Computed values

1. AlFe2Hf [No. 225], -1% strain applied along the [110] axis: GGA-PBEsol density of states within about 0.2 eV of the Fermi level 1.018 states/eV per atom, mean Fermi velocity 2.097 10⁵ m/s, spin polarisation near the Fermi level -70.36 %, largest spin moment on one atom 0.506 μB, energy relative to the unstrained cell 1.079 meV/atom, uniaxial stress, positive in tension -2.656 GPa
2. SnCdPb2Te4 [No. 99], P4mm site ordering, fraction of unlike pairs = 29%: MS-B86bl (remark: doubtful) density of states within about 0.4 eV of the Fermi level 0.190 states/eV per atom
3. Nb9S8 [No. 1], at the lattice parameters of V9S8: r2SCAN meta-GGA calculated band gap 0.00 eV
4. Al3SiCP2N [No. 6]: r2SCAN meta-GGA volume 14.6 Å³/atom
5. FeHfBa2O6 [No. 225]: DFT-LDA (remark: doubtful: it includes the strain energy of another functional's geometry) formation energy -3.14 eV/atom
6. Ti4CaSrO10 [No. 1]: HSE06 hybrid DFT formation energy -3.28 eV/atom
7. BiAu2In [No. 38]: GGA-PBEsol density of states within about 0.4 eV of the Fermi level 0.372 states/eV per atom, energy relative to the Pmmn order 15.75 meV/atom
8. Co3Sr2O5 [No. 71]: GGA-PBEsol calculated band gap 0.00 eV
9. Cs2TeO2F4 [I4/mmm]: HSE06 hybrid DFT (remark: doubtful: two programs disagree under PBEsol) volume 22.4 Å³/atom
10. Pt7Si [Fm-3m]: r2SCAN meta-GGA Poisson's ratio (Hill average) 0.406, longitudinal speed of sound in a polycrystal 4.156 km/s, transverse speed of sound in a polycrystal 1.654 km/s, elastic Debye temperature 226.0 K
11. CrFCl2 [Immm]: rev-vdW-DF2 lattice constant a 3.386 Å, lattice constant b 3.850 Å, lattice constant c 11.49 Å, density 3.147 g/cm³, mean distance to the nearest neighbour 2.132 Å
12. Ni2AuAgSn4 [P2/m]: DFT-LDA calculated band gap 0.00 eV
13. LaNiSn2 [Cmcm]: r2SCAN meta-GGA lattice constant a 4.530 Å, lattice constant b 18.30 Å, lattice constant c 4.548 Å, density 7.664 g/cm³, mean distance to the nearest neighbour 2.739 Å
14. SbB7P6As2 [P3m1]: r2SCAN meta-GGA density of states within about 0.4 eV of the Fermi level 0.060 states/eV per atom
15. CdMg2I6 [No. 12]: MACE-MPA-0+D3(BJ) (machine-learned potential) formation energy -1.23 eV/atom
16. ZrHfMg2N4 [No. 10]: r2SCAN meta-GGA formation energy -1.63 eV/atom